Calculated properties

When La2MgCo2 in Cmmm, No. 65 is calculated with PBEsol, the shear elastic modulus is 18 GPa and the modulus of elasticity in tension is 47 GPa.

We ran r²SCAN+U on InCrO4 in Cmmm, No. 65 and found that its shear elastic modulus is 83 GPa and its modulus of elasticity in tension is 219 GPa.

We ran r2SCAN on CsAg3Se2 in C2/m, No. 12 and found that its shear elastic modulus is 12 GPa and its modulus of elasticity in tension is 32 GPa.

We ran r2SCAN on Zr5Ge4 in P41212, No. 92 and found that its shear elastic modulus is 78 GPa and its modulus of elasticity in tension is 196 GPa.

We ran r2SCAN on Tb3Mn2C6 in P63/m and found that its shear elastic modulus is 66 GPa and its modulus of elasticity in tension is 171 GPa.

We ran r²SCAN+rVV10 on Zr4TaN4 in I4/m, No. 87 and found that its shear elastic modulus is 146 GPa and its modulus of elasticity in tension is 366 GPa.

When SrMg6Al2 in P4/mmm is calculated with r²SCAN+rVV10, the shear elastic modulus is 25 GPa and the modulus of elasticity in tension is 63 GPa.

We ran r2SCAN on Zr5TiN6 in P63/mcm, No. 193 and found that its shear elastic modulus is 174 GPa and its modulus of elasticity in tension is 428 GPa.

We ran r²SCAN+U on CaMnSnO4 in Pmc21, No. 26 and found that its shear elastic modulus is 70 GPa and its modulus of elasticity in tension is 181 GPa.

When Co2Sn3 in C2/c, No. 15 is calculated with r2SCAN, the shear elastic modulus is 45 GPa and the modulus of elasticity in tension is 116 GPa.

We ran r²SCAN+rVV10 on SrGe3S4 in Pm, No. 6 and found that its shear elastic modulus is 29 GPa and its modulus of elasticity in tension is 71 GPa.

We ran r2SCAN on Cu2Mo3Se4 in P-1 and found that its shear elastic modulus is 25 GPa and its modulus of elasticity in tension is 65 GPa.

We ran r2SCAN on Mo3N2 in R-3m, No. 166 and found that its shear elastic modulus is 154 GPa and its modulus of elasticity in tension is 401 GPa.

When Sr2IrAl in Amm2 is calculated with r2SCAN, the shear elastic modulus is 19 GPa and the modulus of elasticity in tension is 48 GPa.

When ZrOsSi in Pnma, No. 62 is calculated with r2SCAN, the shear elastic modulus is 110 GPa and the modulus of elasticity in tension is 281 GPa.

We ran r2SCAN on CaNiSi in Pnma, No. 62 and found that its shear elastic modulus is 40 GPa and its modulus of elasticity in tension is 105 GPa.

We ran r2SCAN on Co3P in I-4, No. 82 and found that its shear elastic modulus is 77 GPa and its modulus of elasticity in tension is 206 GPa.

We ran PBEsol on YGe2 in Cmmm, No. 65 and found that its shear elastic modulus is 32 GPa and its modulus of elasticity in tension is 86 GPa.

When Hf2CoCuSn2 in P-4m2, No. 115 is calculated with r2SCAN, the shear elastic modulus is 80 GPa and the modulus of elasticity in tension is 200 GPa.

We ran r2SCAN on La3SbN2 in P-3m1, No. 164 and found that its shear elastic modulus is 24 GPa and its modulus of elasticity in tension is 67 GPa.

We ran r2SCAN on GdCuSb2 in P4/nmm, No. 129 and found that its shear elastic modulus is 31 GPa and its modulus of elasticity in tension is 82 GPa.

When Zr9TiIn2 in P4/mmm, No. 123 is calculated with r2SCAN, the shear elastic modulus is 49 GPa and the modulus of elasticity in tension is 125 GPa.

When ErNi3Al9 in R32, No. 155 is calculated with r2SCAN, the shear elastic modulus is 87 GPa and the modulus of elasticity in tension is 208 GPa.

When CrIrO4 in Cmmm, No. 65 is calculated with r2SCAN, the shear elastic modulus is 115 GPa and the modulus of elasticity in tension is 299 GPa.

We ran r2SCAN on MgNi6Ga6 in P6/mmm, No. 191 and found that its shear elastic modulus is 64 GPa and its modulus of elasticity in tension is 167 GPa.

When TiGa2Al in P4/mmm, No. 123 is calculated with r2SCAN, the shear elastic modulus is 52 GPa and the modulus of elasticity in tension is 134 GPa.

We ran r²SCAN+rVV10 on PdTe2 in P-3m1 and found that its shear elastic modulus is 27 GPa and its modulus of elasticity in tension is 70 GPa.

When RbAg3Sb2 in C2/m, No. 12 is calculated with r2SCAN, the shear elastic modulus is 13 GPa and the modulus of elasticity in tension is 35 GPa.

We ran r²SCAN+U on RbFeBP2O8(OH) in P21/c and found that its shear elastic modulus is 28 GPa and its modulus of elasticity in tension is 69 GPa.

We ran r²SCAN+rVV10 on LuAlO3 in Pnma, No. 62 and found that its shear elastic modulus is 131 GPa and its modulus of elasticity in tension is 329 GPa.

When Ca2Ir in Fm-3m, No. 225 is calculated with r2SCAN, the shear elastic modulus is 21 GPa and the modulus of elasticity in tension is 55 GPa.

When LiSr2ReN4 in P21/m, No. 11 is calculated with r²SCAN+rVV10, the shear elastic modulus is 47 GPa and the modulus of elasticity in tension is 120 GPa.